DFT results

Crystal & Symmetry & Case & Functional & Remark & Result & experimental value \\
\hline
scheelite-type BaWO$_4$ & I4$_1$/a & - & DD-r2SCANH with spin-orbit coupling & - & smallest vertical gap relative to the band gap E$_g$, both from DD-r2SCANH 0.06 eV & - \\
TiW$_2$B$_4$ (titanium tungsten boride) & Pmma & - & r2SCAN & - & ΔH$_f$ -0.69 eV/atom & - \\
layer of Ga$_3$InPAs$_3$ on +0%-strained GaAs, starting with the cation plane & - & - & PBEsol & - & unsigned barrier strain 0.911 % & - \\
LuBi$_2$O$_4$Cl & P4/mmm & - & r2SCAN & - & magnetic moment 0.00 μB/atom & - \\
intermetallic Gd$_2$RuPd & Amm2 & - & r2SCAN & - & ΔH$_f$ -0.49 eV/atom & - \\
Mn⁴⁺-doped K$_2$SiF$_6$ at 7 GPa & - & - & embedded-cluster CASCI(3,5) on r2SCAN orbitals & - & ⁴T_2 vertical excitation energy 2.585 eV; E$_{Stokes}$(⁴T_2) 0.368 eV; E$_{em}$ 1.792 eV & - \\
Pr$_4$Zn$_2$P$_2$O$_5$ & Cmce & - & HSE06 & 4f levels left out & computed E$_g$ (direct) 2.47 eV & - \\
intermetallic ZrPt & Cmcm & - & r2SCAN & - & ρ 12.42 g/cc; E$_{hull}$ (compound itself excluded from the hull) -136 meV per atom; cohesive energy E$_c$ 6.89 eV/atom; N(E$_F$) 0.38 per eV per atom & - \\
AcOF & F-43m & - & HSE06 & - & computed E$_g$ (direct) 6.49 eV & - \\
SrSn$_2$S$_3$ (strontium tin sulfide) & I4/mmm & - & r2SCAN & - & magnetic moment 0.00 μB/atom & - \\
Sc$_4$O$_4$SeS & P-6m2 & - & HSE06 & - & computed E$_g$ (direct) 2.79 eV & - \\
Si: silicon with 1 N and 2 O added, and 2 Si removed, in charge state −1, structure d1174a & - & - & our DFT code (PBEsol) & - & total energy change from the initial state 0.30 eV & - \\
Cu3Au-type TiIr$_3$(111) & - & - & PBE & - & γ$_{surf}$ 2.50 J/m² & - \\
intermetallic La$_3$Pd$_4$ & R-3 & - & r2SCAN & - & magnetic moment 0.00 μB/atom & - \\
intermetallic Gd$_3$Sc$_3$Pd$_2$Ag & P-62m & - & PBE & - & volume 24.2 A^3/atom & - \\
LaNi$_2$ThN$_4$ (lanthanum nickel thorium nitride) & I-42m & - & r2SCAN & - & volume 13.0 A^3/atom & - \\
450 °C-annealed GaAs with an AlAs content of 45% and magnesium doping of 10^18.6 cm⁻³ (growth conditions: 700 °C, anion share 1, 10^−1 bar hydrogen) & - & - & VASP (PBEsol) & - & log₁₀(p/cm⁻³) 18.49; acceptor binding energy 0.0371 eV; log10 of the compensating charge density in e/cm³ 16.08; μ − μ$_{sat}$ -0.241 eV & - \\
NdBO$_3$ & P2$_1$/m & - & r2SCAN & - & ρ 5.53 g/cc; E$_{hull}$ (compound itself excluded from the hull) 21 meV per atom & - \\
spinel CdAl$_2$O$_4$ & - & - & r2SCAN & - & ρ 5.21 g/cc; E$_{hull}$ (compound itself excluded from the hull) 28 meV per atom; cohesive energy E$_c$ 5.50 eV/atom & - \\
Gd$_2$(CN$_2$)$_3$ & C2/m & - & r2SCAN & - & magnetic moment 0.00 μB/atom & - \\
CaF2-type NiSi$_2$(311) & - & non-spin-polarized & PBE & - & WF 4.87 eV & NiSi2 (Fm-3m): work function 5.03 eV \\
Li2AuSn & F-43m & (110) surface & r2SCAN & - & γ$_{surf}$ 0.75 J/m² & - \\
LiBiTeO6 & R3 & - & optB86b-vdW & - & magnetic moment 0.00 μB/atom & - \\
−1% strained, functionalized Si surface made up of F-Si-Si-NH$_2$ dimers & - & - & VASP (PBE, half hole) & - & shift of the nitrogen 1s core level -0.15 eV & - \\
LaCd$_3$P$_3$ (lanthanum cadmium phosphide) & P6$_3$/mmc & start: r²SCAN & G0W0 from r2SCAN & - & smallest direct quasiparticle gap from G0W0 on top of r2SCAN 1.53 eV; difference between the direct and fundamental band gaps (G0W0 from r2SCAN) 0.46 eV & - \\
1.25 µm of Al3InP4, doped to 1e15 cm⁻³ & - & - & band-to-band tunnelling in the simulated diode, from HSE06-matched PBE bands & an upper limit & log10(J$_{tunnel}$) at V$_{BR}$ -20 A/cm² & - \\
MgGa$_2$S$_4$ (magnesium gallium sulfide) & I-4 & - & HSE06 & - & computed E$_g$ (direct) 3.91 eV & - \\
CsTh$_3$As$_4$ (cesium thorium arsenide) & R-3m & - & PBE & - & magnetic moment 0.00 μB/atom & - \\
Li$_3$GdSi$_2$ (lithium gadolinium silicide) & P-3m1 & - & r2SCAN & - & volume 18.0 A^3/atom & - \\
YRh$_3$C (yttrium rhodium carbide) & Pm-3m & - & PBE & - & ΔH$_f$ -0.50 eV/atom & - \\
Ir/Re/Ru(0001), 80 °C, 100 Pa & - & - & RPBE & counted from water less hydrogen & O adsorbate energy 1.29 eV & - \\
K$_2$BeBr$_4$ (potassium beryllium bromide) & P2$_1$/m & - & r2SCAN & - & magnetic moment 0.00 μB/atom & - \\